DFT results

We ran DFT-PBEsol on the band of the bend of OH bonded to Si (mixed with the Si-O stretch of OH bonded to Si; motion of the slab's own bonds; the lower in wavenumber of 2 such; one mode per cell) at the reacting site before the step O-SiMe3* + AlCl3 → O-AlCl2* + SiMe3Cl (earlier: SiMe3(NMe2) binds at O-H and loses NMe2 as HNMe2) on (101) surface of α-cristobalite SiO<sub>2</sub> with 4.9 Q³ silanols/nm² (supercell cross-section 1.6 nm²) (remark: not checked against measurements; rough, from few k-points) and found that its infrared intensity per cell, sum of the two in-plane polarizations is 190 km/mol.